Simulation summary

At the HSE06 level, As on the Si site next to Zr on the Si site in α-quartz SiO<sub>2</sub> [P3<sub>2</sub>21, trigonal] (M<sub>tot</sub> = 0 μ_B at q = +1, M<sub>tot</sub> = 1 μ_B at q = 0) (remark: one charge is never the lowest (negative U); such values missed their lab check) shows a relaxation energy in charge state +1, from the equilibrium geometry of charge state 0 of 3.03 eV and a relaxation energy in charge state 0, from the equilibrium geometry of charge state +1 of 2.59 eV. At the PBEsol ΔSCF on r²SCAN+rVV10 geometries level, an O atom (bonded to H and Si, and to Hf of the surface; donating an H bond to O) of intact adsorbed SiMe3(OH) on am-HfO<sub>2</sub> with a surface OH concentration of 6.7 per nm² (at a coverage of 0.84/nm²) (remark: its lab check passed, but had no case like this; one small patch, and a learned potential made the glass) shows a BE(O 1s) relative to E<sub>vac</sub> of the surface prior to adsorption (single-line experimental calibration) of 536.82 eV and a ΔBE(O 1s) vs. the substrate peak of 2.31 eV.